Calculated properties

formula, system, functional, remark, Zn-centred 4s character of the orbital holding the additional electron in the fragmented anion [%], C-centred 2p character of the orbital holding the additional electron in the fragmented anion [%], C-centred 2s character of the orbital holding the additional electron in the fragmented anion [%], excess-electron orbital weight outside the occupied shells of the isolated atoms (dissociated anion) [%], root-mean-square radius of the orbital occupied by the excess electron in the dissociated anion [Å]
gaseous ZnEt2(NH3), name: amminediethylzinc, ωB97M-V//ωB97X-D3(BJ), more diffuse functions might bind the anion more; the ion is at best metastable, 27, 12, 7, 51, 3.0